Computed values

compound  case  functional  remark  reaction energy (from the separated reactants to the adsorbed products) [eV]
Si0.5Ge0.5(100)-(2×1) slab with one H adsorbed on each atom of the surface dimers  reaction MoOCl4 → MoOCl3* + Cl* (opening one of the surface's Si-Ge bonds), supercell area of 1.22 nm²  HSE06-D3(BJ)//r2SCAN+rVV10  not checked against measurements; one random arrangement of the alloy; other bonds change too  -1.25